Calculated properties

We ran HSE03 on Cd<sub>Ti</sub> in cubic Laves phase Co<sub>2</sub>Ti (1 in every 8 substituted) and found that its N(E) within ~0.4 eV of E<sub>F</sub> is 0.927 states/eV per atom. When V4ZnAlC2 (Amm2) is calculated with PBEsol, the N(E) within ~0.4 eV of E<sub>F</sub> is 0.572 states/eV per atom. We ran PBEsol on In<sub>Hf</sub> (8-fold site) in Hf<sub>5</sub>Ge<sub>3</sub> (P6<sub>3</sub>/mcm, no. 193) (1 in every 20 substituted) and found that its N(E) within ~0.4 eV of E<sub>F</sub> is 0.541 states/eV per atom. When Cd<sub>Cu</sub> in Cu<sub>4</sub>RbSe<sub>3</sub> (P4/mmm, no. 123) (1 in every 16 substituted) is calculated with LDA, the N(E) within ~0.4 eV of E<sub>F</sub> is 0.393 states/eV per atom. When Rb<sub>Ba</sub> in Pd<sub>4</sub>ScBa<sub>2</sub>Sb<sub>3</sub> (C222, no. 21) (1 in every 6 substituted) is calculated with OFR2, the N(E) within ~0.4 eV of E<sub>F</sub> is 0.562 states/eV per atom. We ran r2SCAN on Vac<sub>Nb</sub>[0] in MoNbSi (Pnma, no. 62) (cell size N<sub>atoms</sub> = 24) and found that its N(E) within ~0.4 eV of E<sub>F</sub> is 0.570 states/eV per atom. When C substituting for N in LaIrSiN (P4/nmm) (1 in 8) is calculated with r2SCAN, the N(E) within ~0.4 eV of E<sub>F</sub> is 0.298 states/eV per atom. We ran PBEsol on N<sub>i</sub>[0] in In<sub>4</sub>RhIr<sub>3</sub> (I4/mmm, no. 139) (cell size N<sub>atoms</sub> = 32) and found that its N(E) within ~0.4 eV of E<sub>F</sub> is 0.508 states/eV per atom. When CePdSb2 (P4/nmm) is calculated with HSE06, the N(E) within ~0.4 eV of E<sub>F</sub> is 0.700 states/eV per atom. We ran EV93 on Vac<sub>Ti</sub>[0] (site 2 of 2) in Ti<sub>4</sub>HfC<sub>5</sub> (C2/m, no. 12) (cell size N<sub>atoms</sub> = 30) and found that its N(E) within ~0.4 eV of E<sub>F</sub> is 0.278 states/eV per atom. We ran r2SCAN+rVV10 on Ag substituting for Rh (site 1 of 5) in FeIr3Rh12 (P4/mmm) (8.33% Ag) and found that its N(E) within ~0.4 eV of E<sub>F</sub> is 1.123 states/eV per atom, its spin polarisation in the vicinity of the Fermi level is -0.51 %, its total spin magnetic moment of the cell is 4.386 μ_B and its maximum site-projected spin moment is 3.418 μ_B. We ran HSEsol on Nb3S4 (P63/m) and found that its N(E) within ~0.4 eV of E<sub>F</sub> is 0.295 states/eV per atom. We ran vdW-DF-cx on Sn<sub>Al</sub> (site 3 of 4) in ZrHf<sub>2</sub>Al<sub>4</sub>C<sub>6</sub> (R3m, no. 160) (1 in every 16 substituted) and found that its N(E) within ~0.4 eV of E<sub>F</sub> is 0.131 states/eV per atom. When Al<sub>Co</sub> (next to 9 Co and 3 Pd) in PdCo (P-6m2, no. 187) (dopant: Al, 25%) is calculated with PBEsol, the N(E) within ~0.4 eV of E<sub>F</sub> is 0.975 states/eV per atom, the spin polarisation in the vicinity of the Fermi level is -52.94 %, the total spin magnetic moment of the cell is 5.968 μ_B and the maximum site-projected spin moment is 2.045 μ_B. When CuSr<sub>2</sub>O<sub>2</sub>Cl<sub>2</sub> (I4/mmm, no. 139) is calculated with HISS, the N(E) within ~0.4 eV of E<sub>F</sub> is 0.092 states/eV per atom. We ran optB86b-vdW on C<sub>i</sub>[0] in Al<sub>12</sub>WNb<sub>2</sub>Ti (Cmm2, no. 35) (cell size N<sub>atoms</sub> = 48) and found that its N(E) within ~0.4 eV of E<sub>F</sub> is 0.235 states/eV per atom. We ran LDA on Sr<sub>Ba</sub> (next to 6 Ba, 3 Pt and 4 Si) in PtBa<sub>2</sub>Si (Amm2, no. 38) (1 in every 16 substituted) and found that its N(E) within ~0.4 eV of E<sub>F</sub> is 0.601 states/eV per atom. When InTi<sub>4</sub>GeC<sub>2</sub> (P-6m2, no. 187) is calculated with HISS, the N(E) within ~0.4 eV of E<sub>F</sub> is 0.291 states/eV per atom. We ran PBEsol on Se<sub>O</sub> in IrRb<sub>2</sub>O<sub>2</sub>F<sub>4</sub> (C2/m, no. 12) (1 in every 8 substituted) and found that its N(E) within ~0.4 eV of E<sub>F</sub> is 0.375 states/eV per atom, its spin polarisation in the vicinity of the Fermi level is 55.43 %, its total spin magnetic moment of the cell is 4 μ_B and its maximum site-projected spin moment is 0.361 μ_B. When Cu<sub>Al</sub>[0] (8-fold site) in Al<sub>4</sub>CuCo<sub>3</sub> (P4/mmm, no. 123) (cell size N<sub>atoms</sub> = 32) is calculated with HSE06, the N(E) within ~0.4 eV of E<sub>F</sub> is 0.197 states/eV per atom. We ran r2SCAN on B<sub>C</sub> (site 4 of 6) in Sn<sub>2</sub>Si<sub>5</sub>C<sub>6</sub>Ge (R3m, no. 160) (1 in every 18 substituted) and found that its N(E) within ~0.4 eV of E<sub>F</sub> is 0.050 states/eV per atom. When Mo<sub>3</sub>Ta (P4/nmm, no. 129) is calculated with HSE06, the N(E) within ~0.4 eV of E<sub>F</sub> is 0.337 states/eV per atom. When AlPt13Pd2 (P4/mmm) (far pair) is calculated with BEEF-vdW, the N(E) within ~0.4 eV of E<sub>F</sub> is 1.289 states/eV per atom. When Al<sub>3</sub>Zn<sub>2</sub>Y<sub>3</sub> (Cmcm, no. 63) is calculated with r2SCAN+D3(BJ)-ATM, the N(E) within ~0.4 eV of E<sub>F</sub> is 0.625 states/eV per atom. We ran r2SCAN on As<sub>P</sub> (next to 2 Sc and 4 Zr) in ZrScP<sub>2</sub> (P4/mmm, no. 123) (1 in every 16 substituted) and found that its N(E) within ~0.4 eV of E<sub>F</sub> is 0.317 states/eV per atom. We ran MVS on Cu<sub>2</sub>Au (I4/mmm, no. 139) and found that its N(E) within ~0.4 eV of E<sub>F</sub> is 0.290 states/eV per atom. We ran PBEsol on a neutral Si vacancy (next to 2 Si, 4 Ta and 2 V) in TiTa2VSi8 (C2) (36-atom cell) and found that its N(E) within ~0.4 eV of E<sub>F</sub> is 0.424 states/eV per atom, its spin polarisation in the vicinity of the Fermi level is 1.10 %, its total spin magnetic moment of the cell is 0.371 μ_B and its maximum site-projected spin moment is 0.128 μ_B. When PtTaSe<sub>5</sub> (Cmcm, no. 63) is calculated with HSE06+D3(BJ), the N(E) within ~0.4 eV of E<sub>F</sub> is 0.184 states/eV per atom. We ran HSE12 on PdMg<sub>3</sub>Ca<sub>2</sub> (R-3m, no. 166) and found that its N(E) within ~0.4 eV of E<sub>F</sub> is 0.435 states/eV per atom. When Cu<sub>Ni</sub> (site 1 of 3) in Ni<sub>7</sub>Ta (P-6m2, no. 187) (1 in every 21 substituted) is calculated with PBEsol, the N(E) within ~0.4 eV of E<sub>F</sub> is 1.292 states/eV per atom. We ran r2SCAN on Vac<sub>Co</sub>[0] (site 1 of 4) in Co<sub>8</sub>TaTi<sub>3</sub> (R3m, no. 160) (cell size N<sub>atoms</sub> = 36) (remark: doubtful) and found that its N(E) within ~0.4 eV of E<sub>F</sub> is 1.173 states/eV per atom, its spin polarisation in the vicinity of the Fermi level is -22.29 %, its total spin magnetic moment of the cell is 23.82 μ_B and its maximum site-projected spin moment is 1.594 μ_B. When a neutral Cu interstitial in Cu4GaP10 (R3m) (30-atom cell) is calculated with r2SCAN, the N(E) within ~0.4 eV of E<sub>F</sub> is 0.229 states/eV per atom.